r2SCAN meta-GGA predicts that an O atom (bonded to 3 Ga; 3.88 Å from the defect) at an O vacancy (charge 0; the missing O was bonded to 3 Ga; nearest metals Ga at 1.7 Å, Ga at 2.2 Å, Ga at 2.2 Å, Ga at 3.4 Å and Ga at 3.5 Å) in a-InGaO (In:Ga = 1:5) (remark: not checked against measurements; a learned potential made the glass; includes a lasting rearrangement of the glass; with the core hole its sign may differ) has a ΔE_B(O 1s, initial state) with respect to the pristine-film O average of -0.30 eV and an O 1s BE shift (initial state only, same atom, defective minus pristine) of -0.09 eV.
r2SCAN meta-GGA predicts that an O atom (neighbours Ga at 2.00 Å (which has 6 O), In at 2.09 Å (6 O), In at 2.14 Å (6 O), In at 2.24 Å (6 O)) in a-InGaO (In:Ga = 2:1) (quenched structure 3, no defects) (remark: not checked against measurements; a learned potential made the glass) has a ΔE_B(O 1s, initial state) with respect to the pristine-film O average of -0.48 eV.
r2SCAN meta-GGA predicts that an O atom (bonded to 2 In and 1 Ga; 1.76 Å from the defect) at interstitial H (charge +1; as a hydroxyl; nearest metals Zn at 2.3 Å, Zn at 2.5 Å, Ga at 2.7 Å, Ga at 3.0 Å and In at 3.0 Å) in amorphous InGaZnO4 (cooled at 270 K/ps) (remark: not checked against measurements; a learned potential made the glass; without the cell's charged background, about 0.2 eV higher per unit of positive charge; with the core hole its sign may differ) has a ΔE_B(O 1s, initial state) with respect to the pristine-film O average of 0.18 eV and an O 1s BE shift (initial state only, same atom, defective minus pristine) of 0.38 eV.